compound	symmetry	system	method	result
Rb2NaRhCl6	P-3m1	(11-20) surface, 10.4 Å film	HSE06 hybrid DFT	EA 3.81 eV
Cl6 Rb1 Ru1	R-3m, rhombohedral	-	r2SCAN meta-GGA	lattice constant a 9.544 angstrom; length of lattice vector c 8.467 angstrom
(010)-oriented Be1 S2 Zn1 surface	Cm, monoclinic	3.6 Å thick film	r2SCAN meta-GGA	ionization potential 6.70 eV
Ga3 In3 S1 Se5	-	Zn_Ga center (next to 1 In, 2 S and 1 Se) in a sheet, 1 out of 9	DFT (PBEsol)	ionization potential 5.67 eV